Calculated properties

r2SCAN+D3(BJ)-ATM gives a neutral Au vacancy (site 1 of 2) in Pd12Au3Sb [P4/mmm] (32-atom cell) a DOS near EF (about ±0.4 eV) of 0.965 states/eV per atom.
HSE06 predicts that La9InAl2 [No. 123] has a DOS near EF (about ±0.4 eV) of 0.959 states/eV per atom.
PBEsol predicts that Pt6Cu5 [No. 1] has a DOS near EF (about ±0.4 eV) of 0.756 states/eV per atom.
PBEsol predicts that magnesium replacing tin (site 3 of 5) in Si6GeSn5 [No. 8] (1/15 substitution) has a DOS near EF (about ±0.4 eV) of 0.166 states/eV per atom.
r2SCAN gives Cu substituting for Au (site 2 of 3) in Ca2Au4AgAl3 [C222] (1 in 12) a DOS near EF (about ±0.4 eV) of 0.387 states/eV per atom.
PBEsol predicts that the neutral oxygen vacancy (next to 1 Ru and 1 Ta) in Ba2TaRuO6 [No. 123] (30-atom simulation cell) has a DOS near EF (about ±0.4 eV) of 0.210 states/eV per atom, a spin polarisation near the Fermi level of 9.41 %, a cell spin magnetic moment of 0.996 μ_B and a largest local magnetic moment (spin contribution) of 0.594 μ_B.
HSE06+D3(BJ) predicts that a neutral niobium-on-tungsten antisite defect (site 2 of 2) in NbW2MoSe8 [No. 8] (24-atom simulation cell) has a DOS near EF (about ±0.4 eV) of 0.324 states/eV per atom.
r2SCAN+SOC predicts that the neutral yttrium vacancy (12-fold site) in Y3Ru3Ga8 [No. 12] (28-atom simulation cell) has a DOS near EF (about ±0.4 eV) of 0.553 states/eV per atom.
HSE06 gives a neutral germanium-on-rhodium antisite defect (5-fold site) in Rh5Ge7 [No. 107] (36-atom simulation cell) a DOS near EF (about ±0.4 eV) of 0.278 states/eV per atom.
HISS predicts that a neutral native strontium interstitial in SrScSb [No. 129] (24-atom simulation cell) has a DOS near EF (about ±0.4 eV) of 0.520 states/eV per atom.
HISS gives La6P5S [No. 12] a DOS near EF (about ±0.4 eV) of 0.163 states/eV per atom.
HSEsol+SOC gives Ir3Rh5Sn4 [No. 6] a DOS near EF (about ±0.4 eV) of 0.448 states/eV per atom.
HSE06 predicts that a neutral palladium-on-copper antisite defect in Zr2Pd2Cu2GaAl [No. 115] (32-atom simulation cell) has a DOS near EF (about ±0.4 eV) of 0.330 states/eV per atom.
HSEsol gives a neutral In-on-Pt antisite in Sc4PtIn3 [P4/mmm] (32-atom cell) a DOS near EF (about ±0.4 eV) of 0.586 states/eV per atom.
PBEsol gives a neutral Au vacancy in Ti2MoAu [Fm-3m] (32-atom cell) a DOS near EF (about ±0.4 eV) of 0.796 states/eV per atom.
r2SCAN predicts that the neutral iridium vacancy (next to 4 Cu and 8 Ir) in Ir3Cu [No. 12] (36-atom simulation cell) has a DOS near EF (about ±0.4 eV) of 0.926 states/eV per atom.
PBEsol gives yttrium replacing strontium in SrAuIn2Ge [No. 107] (1/5 substitution) a DOS near EF (about ±0.4 eV) of 0.332 states/eV per atom.
HSE12s gives the neutral titanium vacancy in HfTi3C2 [No. 164] (36-atom simulation cell) a DOS near EF (about ±0.4 eV) of 0.521 states/eV per atom.
r2SCAN predicts that gold replacing tantalum (site 1 of 3) in pentatantalum trisilicide [No. 69] (1/20 substitution) has a DOS near EF (about ±0.4 eV) of 0.377 states/eV per atom.
HSE12 predicts that the neutral nickel vacancy (4-fold site) in La2Ni3IrGe4 [No. 99] (30-atom simulation cell) has a DOS near EF (about ±0.4 eV) of 0.393 states/eV per atom.
HSE06 predicts that the neutral palladium vacancy in Ca4PdAg [No. 123] (24-atom simulation cell) has a DOS near EF (about ±0.4 eV) of 0.529 states/eV per atom.
r2SCAN gives the neutral gallium vacancy (site 3 of 3) in Y2IrNi3Ga4 [No. 115] (30-atom simulation cell) a DOS near EF (about ±0.4 eV) of 0.591 states/eV per atom.
r2SCAN gives yttrium replacing strontium in Sr2Ca2Au [No. 12] (1/12 substitution) (remark: doubtful: the cells may differ in a second way, such as a distortion that only some of them made, so their differences needn't come from the stated change) a DOS near EF (about ±0.4 eV) of 1.005 states/eV per atom.
HSE06 predicts that the neutral gold vacancy in Ba2AuCu [No. 38] (24-atom simulation cell) has a DOS near EF (about ±0.4 eV) of 0.637 states/eV per atom.